Calculated properties

[r2SCAN meta-GGA] O6 Sc1 Ta1 Zr1 [No. 102], neutral tantalum vacancy defect (VTa), supercell size: 36 atoms, reference: pure elements: formation energy = 18.9 eV
[optB88-vdW] Mo1 Se2 Te10 Ti4 W1 [No. 8]: D(E) averaged from about 0.4 eV below to about 0.4 eV above E_F = 0.757 states/eV per atom
[DFT (PBEsol)] Ge2 Mg1 Sr1 Zn1 [No. 119]: enthalpy of formation = -0.4 eV/atom
[HSE06 hybrid DFT] SnGe8Si3 [Pm], neutral Si vacancy (site 3 of 3), 24-atom cell, from the pure elements (remark: doubtful: it includes the strain energy of another functional's geometry): formation energy = 2.7 eV
[r2SCAN meta-GGA] Ag1 Co1 Hf4(110) [No. 123], 8.9 Å slab (remark: doubtful: it includes the strain energy of another functional's geometry): γ_surf = 2.0 J m⁻²
[r²SCAN+SOC] Cu1 Pt7 [No. 225], hafnium on the copper site (HfCu), 1-in-4 replacement (remark: doubtful): D(E) averaged from about 0.4 eV below to about 0.4 eV above E_F = 1.007 states/eV per atom
[DFT-LDA] Ir1 Ti2 V2(110) [No. 139], 8.6 Å slab (remark: doubtful: it includes the strain energy of another functional's geometry): γ_surf = 2.8 J m⁻²
[mBEEF] Li4 O4 Sn1 [No. 63]: volume = 10 Å³ per atom
[BLYP+SOC] Cr4 Ga1 Nb1 [No. 216]: D(E) averaged from about 0.4 eV below to about 0.4 eV above E_F = 0.684 states/eV per atom
[DFT (PBEsol)] Pd7CuP2 [I4/mmm]: G_VRH = 59.40 GPa, VRH Young's modulus = 161.2 GPa, stiffness matrix element C11 = 257.1 GPa, stiffness matrix element C12 = 163.8 GPa, stiffness matrix element C13 = 145.4 GPa, stiffness matrix element C33 = 269.3 GPa
[DFT (PBEsol)] Au3 In1 Pd1 [No. 15], mercury on the indium site (HgIn), 1-in-6 replacement: D(E) averaged from about 0.4 eV below to about 0.4 eV above E_F = 0.302 states/eV per atom
[HSE06 hybrid DFT] Cu1 Mg6 Zn1(100) [No. 139], 6.6 Å slab: WF = 3.8 eV